Calculations on BaMnCoP2(100) (I-4m2, No. 119) (film 3.8 angstroms in thickness) with r2SCAN yield a WF of 3.82 eV. Calculations on Rh2ZnGe(110) (Fm-3m, No. 225) (film 4.2 angstroms in thickness) with r2SCAN yield a WF of 4.78 eV. Calculations on Ca2Pt3AuGe4 (C222, No. 21) with BEEF-vdW yield a density of electronic states g(E) within roughly 0.4 eV on either side of the Fermi level of 0.438 states/eV per atom. With optB88-vdW, we obtain for an Ag dopant on a Cu site (Ag_Cu) in Ti6RhCu (Fmmm, No. 69) (1 in every 4 substituted) (remark: doubtful: it includes the strain energy of another functional's geometry) a substitution energy E_sub of 0.44 eV. Calculations on a Rh dopant on a Co site (Rh_Co) in a sheet of AuCoF6 (1 in every 4 substituted) with HSE06 yield a cell parameter a of 4.812 angstrom, a length of lattice vector b of 5.447 angstrom, a thickness d from the bottommost to the topmost atom of 2.987 angstrom, an average bond length at the dopant site (2 nearest neighbors) of 1.919 angstrom and a change in the in-plane area per atom of -2.122 %. With PBEsol+DMFT, we obtain for a Ga dopant on a Cu site (Ga_Cu) in LaCuO3 (R-3c, No. 167) (1 in every 8 substituted) a largest long-lived d-shell local moment in the paramagnetic state of 0.314 μB and a maximum equal-time d-shell moment of 0.970 μB. With DD-r²SCANH, we obtain for a Mg dopant on a Sc site (Mg_Sc) in LaLuSc2O6 (Imm2, No. 44) (1 in every 6 substituted) (remark: doubtful: the run may have ended in a false, metastable or unconverged electronic or spin state) a calculated largest energy gap near the Fermi level of 5.285 eV and a calculated ε(lowest unoccupied) − ε(highest occupied) of 0.000 eV. With WC, we obtain for the (110) surface of MoPt2Ge3 (Pmc21) (10.1 Å film) a WF of 4.76 eV. With HISS+SOC, we obtain for Ca2AuGa(110) (P4/mmm, No. 123) (film 10.1 angstroms in thickness) a density of electronic states g(E) within roughly 0.2 eV on either side of the Fermi level of 0.435 states/eV per atom. With PBEsol, we obtain for an Y dopant on a Hf site (Y_Hf) in ScHf2Pt9 (P4/mmm, No. 123) (1 in every 8 substituted) a substitution energy E_sub of 0.43 eV. With HSE06, we obtain for Pb4GeSe5(100) (I4, No. 79) (film 9.5 angstroms in thickness) an E_vac − E_CBM of 3.24 eV. When ZnSe (P63mc) is measured, the band gap is 2.8 eV (wurtzite, 300 K, direct). With HSE06, we obtain for wurtzite zinc monoselenide (P63mc, No. 186) a calculated largest energy gap near the Fermi level of 2.573 eV and a calculated ε(lowest unoccupied) − ε(highest occupied) of 2.573 eV.